Computed values

AM05 gives a neutral Se-on-Rh antisite defect (Se_Rh) in rhombohedral RhNaSe2 [R-3m, no. 166] (28-atom supercell, referenced to the pure elements) (remark: doubtful: it includes the strain energy of another functional's geometry) a defect formation energy of 1.8 eV.

r²SCAN+rVV10+SOC predicts that Se at the Te position (Se_Te) in tetragonal Pd5ScTe [P4/mmm, no. 123] (1 in every 4 substituted) (remark: doubtful: it includes the strain energy of another functional's geometry) has a ΔE_sub of 0.1 eV.

BEEF-vdW predicts that N at the O position (N_O) (next to 2 Fe and 2 Ti) in triclinic Ti2FeO5 [P-1, no. 2] (1 in every 20 substituted) (remark: doubtful: it includes the strain energy of another functional's geometry) has a ΔE_sub of 3.2 eV.

DFT (r2SCAN) gives a (010) slab of monoclinic HfCu2Ba2S5 [C2/m, no. 12] (thickness t = 3.9 Å) an electron affinity (EA) of 2.6 eV.

BLYP gives monoclinic Co4W3VGe4 [Pm, no. 6] an electronic DOS in a window of about ±0.4 eV centered on the Fermi energy of 0.738 states/eV per atom.

PET-OMat-S (machine-learned potential) predicts that a neutral Al monovacancy (V_Al) (site 3 of 3) in rhombohedral Al3GaAs4 [R3m, no. 160] (32-atom supercell under -2% (0001) biaxial strain ({111} of the parent cubic lattice), pure-element chemical potentials) has a defect formation energy of 3.3 eV.

In the lab, undoped Cu2ZnSnSe4 (I-4) shows a band gap of 1.05 eV (single crystal, electrolyte electroreflectance). hybrid DFT (HSE06) gives Fe substituting for Cu in Cu2ZnSnSe4 [I-42m] (1 in 10) (remark: doubtful: the moment doesn't fit the electron count, so bands are partly filled on this k-mesh) a calculated largest energy gap near the Fermi level of 0.512 eV, a calculated HOMO-LUMO gap of 0.000 eV, a total spin moment ms of the cell of 3.75 μ_B and a largest single-site spin moment (m_max) of 3.488 μ_B.

MEAM (force field) predicts that tetragonal Cu2Pt3 [P4/m, no. 83] has a lowest zone-centre optic mode frequency (negative when imaginary) of 84.15 cm^-1.

r²SCAN+D3(BJ) gives Ge at the Al position (Ge_Al) in monoclinic Al2Te5 [C2/m, no. 12] (1 in every 10 substituted) a length of lattice vector a of 13.71 Å, a b-axis length of 4.176 Å, a c of 9.923 Å, a ⟨d⟩ from the doped site to its 4 NNs of 2.760 Å and a relative change in mean atomic volume of 0.078 %.

hybrid DFT (HSE06) gives a (0001)-oriented film of Co3Fe2 (~8 Å thick ({111} of the parent cubic lattice), outermost Co replaced by Pd) a total magnetic moment per atom of 2.1 μB per atom.

DFT (r2SCAN) gives Ni3RhAg2Cu6 [I4mm] a cell volume per atom of 12 Å³ per atom.

r²SCAN+rVV10 predicts that a neutral Hf-on-Ti antisite in Hf2TiN2O3 [Amm2] (48-atom cell, from the pure elements) has a defect formation energy of -1.1 eV.

r²SCAN+D3(BJ) gives Na at the Ca position (Na_Ca) (site 2 of 2) in rhombohedral BiCaO3 [R3, no. 146] (x_Na = 12.5%) a total spin moment ms of the cell of 0.999 μ_B and a largest single-site spin moment (m_max) of 0.068 μ_B.

r²SCAN+D3(BJ) predicts that orthorhombic NbGeTe4 [Cmc2_1, no. 36] has an enthalpy of formation of -0.3 eV per atom.

BEEF-vdW predicts that tetragonal Al5Ni4Co3Ti2 [P4mm, no. 99] has an electronic DOS in a window of about ±0.4 eV centered on the Fermi energy of 0.739 states/eV per atom.

hybrid DFT (HSE06) predicts that monoclinic Sn3HfO8 [P2, no. 3] has an enthalpy of formation of -2.2 eV per atom.

DFT (r2SCAN) predicts that monoclinic Ni4MnSi4Ge2 [C2, no. 5] has a density ρ of 5.955 g/cm³, a mean nearest-neighbour (NN) spacing of 2.283 Å, a length of lattice vector a of 10.29 Å, a b-axis length of 6.016 Å, a c of 6.068 Å and a conventional unit cell angle β of 125.7 °.

r²SCAN+SOC gives cubic SnAuSb [P2_13, no. 198] an electronic DOS in a window of about ±0.4 eV centered on the Fermi energy of 0.326 states/eV per atom.

HISS predicts that Ge substituting for Si (next to 1 Ir, 4 Ni and 4 Pd) in IrPdNi2Si2 [P4mm] (1 in 8) has an electronic DOS in a window of about ±0.4 eV centered on the Fermi energy of 0.250 states/eV per atom.

r²SCAN+rVV10 predicts that a neutral S-on-Se antisite defect (S_Se) in tetragonal Pb7S5Se2 [I4/mmm, no. 139] (28-atom supercell, referenced to the pure elements) has a defect formation energy of -0.1 eV.

DFT (PBEsol) predicts that a (100) slab of tetragonal CrMoW [P4/nmm, no. 129] (thickness t = 9.1 Å) has an E_surf of 3.6 J/m².

mBJ predicts that a neutral Fr vacancy in FrLuO2 [P63/mmc] (32-atom cell) (remark: doubtful: the cell's symmetry or starting geometry may have kept it from a lower structure) has a calculated largest energy gap near the Fermi level of 3.401 eV and a calculated HOMO-LUMO gap of 0.000 eV.

PET-OMAD-S (machine-learned potential) predicts that a (010) slab of monoclinic AlGa3Ca2 [Cm, no. 8] (thickness t = 4.5 Å) has an E_surf of 0.9 J/m².

DFT (PBEsol) gives a neutral Te-on-Zn antisite defect (Te_Zn) (site 2 of 4) in monoclinic Zn2Cd2Se3Te [Pm, no. 6] (cell size N_atoms = 32) a calculated HOMO-LUMO gap of 0.000 eV.

hybrid DFT (HSE06) gives a neutral O monovacancy (V_O) in trigonal FrAsTeO6 [P312, no. 149] (cell size N_atoms = 27) a calculated largest energy gap near the Fermi level of 3.692 eV and a calculated HOMO-LUMO gap of 3.692 eV.

DFT (PBEsol) predicts that monoclinic ZnCoO2 [Pc, no. 7] has an electronic DOS in a window of about ±0.4 eV centered on the Fermi energy of 0.455 states/eV per atom and a largest single-site spin moment (m_max) of 2.137 μ_B.

DFT-LDA gives Cr at the P position (Cr_P) in orthorhombic Ag3PS4 [Pmn2_1, no. 31] (1 in every 4 substituted) (remark: doubtful: it includes the strain energy of another functional's geometry) a ΔE_sub of -0.1 eV.

hybrid DFT (HSE06) gives tetragonal Cd4Se3Te [P-4m2, no. 115] a calculated largest energy gap near the Fermi level of 1.313 eV and a calculated HOMO-LUMO gap of 1.313 eV.

DFT (PBEsol) gives Cr at the Si position (Cr_Si) in MgSiO3 post-perovskite (x_Cr = 25%) a calculated HOMO-LUMO gap of 0.226 eV.

HSEsol predicts that Au at the Ru position (Au_Ru) (next to 7 Al, 6 Ru and 1 Ta) in monoclinic Al5Ru6Ta [C2/m, no. 12] (1 in every 18 substituted) has an electronic DOS in a window of about ±0.4 eV centered on the Fermi energy of 0.352 states/eV per atom.

DFT (PBEsol) predicts that monoclinic SnBa2Te3 [C2/c, no. 15] has a bulk modulus of 32 GPa.

hybrid DFT (HSE06) predicts that a neutral Rh monovacancy (V_Rh) in orthorhombic Al6CoRh2Ru3 [Immm, no. 71] (cell size N_atoms = 24) has an electronic DOS in a window of about ±0.4 eV centered on the Fermi energy of 0.247 states/eV per atom.